First-principles data

Ta4W3 (P6/mmm); LDA; volume 17.1 Å3/atom
monoclinic BiCuO$_2$ (C2/m); GGA-PBEsol; volume 16.8 Å3/atom